DFT results

tetragonal ordered MgIn0.8Ga0.2 (space group #123), point defect Cd_In (site 2 of 2), substituted fraction x = 1/16 by DFT-PBEsol => substitution energy 0.0 eV
tetragonal intermetallic NbNi2Zn3 (space group #123), point defect Pt_Ni, substituted fraction x = 1/8 by DFT-r2SCAN => substitution energy -0.7 eV
PdTe5 (space group P2/m), Pb substituting for Pd, 1 in 4 by DFT-r2SCAN => substitution energy 0.9 eV
tetragonal intermetallic Ti3Cu2Al (space group #123), point defect Pt_Cu, substituted fraction x = 1/8 by optB88-vdW (remark: doubtful: it includes the strain energy of another functional's geometry) => substitution energy -1.8 eV
tetragonal Nb3Si2 (niobium silicide) (space group #127), point defect Re_Si, substituted fraction x = 1/12 by SevenNet-0 (machine-learned potential) => substitution energy 2.1 eV
tetragonal La2RuAgC (lanthanum ruthenium silver carbide) (space group #123), point defect Mg_Ag, substituted fraction x = 1/6 by DFT-PBEsol => substitution energy 0.3 eV
tetragonal intermetallic Pt9In2Bi (space group #123), point defect Sn_Bi, substituted fraction x = 1/4 by DFT-r2SCAN => substitution energy -1.4 eV
cubic Ba2HfTaO6 (barium hafnium tantalum oxide) (space group #225), point defect Cs_Ba, substituted fraction x = 1/8 by DFT-HSE06 => substitution energy 1.3 eV
monoclinic intermetallic Ti2NbMo3 (space group #5), point defect Hf_Mo (next to 6 Mo, 4 Nb and 4 Ti), substituted fraction x = 1/12 by DFT (LDA) (remark: doubtful: it includes the strain energy of another functional's geometry) => substitution energy 0.6 eV
orthorhombic HgCu2SiS4 (space group #31), point defect Hf_Hg, substituted fraction x = 1/4 by r2SCAN+D3(BJ)-ATM (remark: doubtful: it includes the strain energy of another functional's geometry) => substitution energy -1.4 eV
A15 Nb3Ge (space group Pm-3n), K substituting for Nb, 1 in 24 by DFT-r2SCAN => substitution energy 4.6 eV
orthorhombic ordered Ga0.75Al0.25P (space group #20), point defect Pb_Al, substituted fraction x = 1/8 by PBEsol+D3(BJ) (remark: doubtful: it includes the strain energy of another functional's geometry) => substitution energy 2.7 eV